Computed values

r²SCAN+rVV10 gives the band of the symmetric C-H stretch of CH3 bonded to N (2 modes per cell) at the reacting site before the step O-Hf(C5H5)(NMe2)(OH)* + H2O → O-Hf(C5H5)(OH)2* + HNMe2 (earlier: HfCp(NMe2)3 binds at O-H and loses NMe2 as HNMe2, then H2O replaces the grafted group's NMe2 with OH, releasing HNMe2) on α-cristobalite SiO2(101) with 4.9 single silanols per nm² (1.6 nm² cell) (remark: such values missed their lab check in r2SCAN+rVV10) a harmonic wavenumber of the band's lowest mode of 2943 cm-1 and a harmonic wavenumber of the band's highest mode of 2949 cm-1.